DFT results

formula  symmetry  system  functional  remark  result
InGaAl2N4  Cm  -0.8% biaxial strain in the (001) plane  PBE  -  E(ε) − E(0) 1.717 meV/atom; average in-plane stress (tensile positive) -2.540 GPa
ordered Sc0.75In0.25N  P4/mmm, tetragonal  uniaxial [100] strain of +2%, laterally clamped  PBEsol  -  E(ε) − E(0) 5.444 meV/atom; σ (uniaxial, tension positive) 7.694 GPa
MnCo  R-3m  -2% uniaxial strain along [11-20]  MEAM (force field)  -  E(ε) − E(0) 2.755 meV/atom; σ (uniaxial, tension positive) -3.927 GPa
Ca4GeN4  P2_1/c, monoclinic  +3% biaxial (010) strain at constant perpendicular cell length  r2SCAN  -  E(ε) − E(0) 17.92 meV/atom; average in-plane stress (tensile positive) 5.767 GPa
TiSn3O8  Immm  -1.5% uniaxial strain along [100]  PBE  -  E(ε) − E(0) 2.599 meV/atom; σ (uniaxial, tension positive) -4.636 GPa
ordered Hf0.375Ti0.625N  P2/m, monoclinic  +3% biaxial (001) strain at constant perpendicular cell length  PET-OMat-S (machine-learned potential)  -  E(ε) − E(0) 32.76 meV/atom; average in-plane stress (tensile positive) 15.79 GPa
HfZrTi2Se8  C222, orthorhombic  -2.25% biaxial (010) strain at constant perpendicular cell length  PET-OMat-S+D3(BJ) (machine-learned potential)  -  E(ε) − E(0) 17.00 meV/atom; average in-plane stress (tensile positive) -5.541 GPa
zinc-blende CdS  F-43m  -2% uniaxial strain along [001]  PET-OMat-S (machine-learned potential)  -  E(ε) − E(0) 0.864 meV/atom; σ (uniaxial, tension positive) -0.525 GPa
Si2GeO6  C222  +1% biaxial strain in the (100) plane  SevenNet-0 (machine-learned potential)  -  E(ε) − E(0) 1.545 meV/atom; average in-plane stress (tensile positive) 1.659 GPa
CuBiSCl2  Cmcm, orthorhombic  uniaxial strain ε = -1% along [010]  MACE-MPA-0 (machine-learned potential)  -  E(ε) − E(0) 0.125 meV/atom; σ (uniaxial, tension positive) -0.183 GPa
PtPdGeSi  Pmn2_1, orthorhombic  uniaxial strain ε = +2% along [001]  PET-OMat-S (machine-learned potential)  -  E(ε) − E(0) 2.275 meV/atom; σ (uniaxial, tension positive) 2.321 GPa
ordered Ge0.5Si0.5C  P3m1, trigonal  (11-20) biaxial strain, ε = +3.6%  LDA  -  E(ε) − E(0) 43.84 meV/atom; average in-plane stress (tensile positive) 16.91 GPa
Co2PtNiSi4  Pm, monoclinic  uniaxial strain ε = +1.2% along [010]  GFN1-xTB (tight binding)  doubtful: it relaxed to a cell whose proportions differ from the given one's by over 8%  E(ε) − E(0) 0.590 meV/atom; σ (uniaxial, tension positive) 0.868 GPa
CdHgAsI  R3m, rhombohedral  (11-20) biaxial strain, ε = +1.5%  MACE-MPA-0 (machine-learned potential)  -  E(ε) − E(0) 2.309 meV/atom; average in-plane stress (tensile positive) 0.681 GPa
YVO4  I41/amd  +1.5% uniaxial strain along [110]  MACE-MPA-0 (machine-learned potential)  -  E(ε) − E(0) 0.654 meV/atom; σ (uniaxial, tension positive) 1.001 GPa
WMoS3Se  P3m1, trigonal  +2% biaxial (0001) strain at constant perpendicular cell length  MACE-MPA-0+D3(BJ) (machine-learned potential)  -  E(ε) − E(0) 13.13 meV/atom; average in-plane stress (tensile positive) 5.406 GPa
CoNi4Cu5  P-6m2, hexagonal  +3% biaxial (0001) strain at constant perpendicular cell length  PET-OMat-S (machine-learned potential)  -  E(ε) − E(0) 24.35 meV/atom; average in-plane stress (tensile positive) 10.78 GPa
MoCoAl10  R-3, rhombohedral  uniaxial strain ε = -0.5% along [1-100]  EAM (force field)  doubtful: it relaxed to a cell whose proportions differ from the given one's by over 8%  E(ε) − E(0) 0.127 meV/atom; σ (uniaxial, tension positive) -0.512 GPa
Y4MgZnS8  F-43m, cubic  uniaxial strain ε = -0.75% along [111]  r2SCAN  -  E(ε) − E(0) 0.401 meV/atom; σ (uniaxial, tension positive) -0.662 GPa
rock-salt InAs  Fm-3m, cubic  (111) biaxial strain, ε = +0.8%  SevenNet-l3i5 (machine-learned potential)  -  E(ε) − E(0) 0.652 meV/atom; average in-plane stress (tensile positive) 0.542 GPa
Fe6Co  C2/m, monoclinic  (001) biaxial strain, ε = +1.6%  EAM (force field)  -  E(ε) − E(0) 6.664 meV/atom; average in-plane stress (tensile positive) 5.577 GPa
HfZrMo4N6  R3, rhombohedral  (0001) biaxial strain, ε = -1.6%  PET-OMat-S (machine-learned potential)  -  E(ε) − E(0) 8.075 meV/atom; average in-plane stress (tensile positive) -7.870 GPa
Sr2NiMoO6  Fm-3m, cubic  (001) biaxial strain, ε = +2%  PET-OMat-S (machine-learned potential)  -  E(ε) − E(0) 7.137 meV/atom; average in-plane stress (tensile positive) 4.354 GPa
ordered Hf0.75Zr0.25O2  P-42m, tetragonal  (001) biaxial strain, ε = -0.75%  r2SCAN  -  E(ε) − E(0) 2.370 meV/atom; average in-plane stress (tensile positive) -4.597 GPa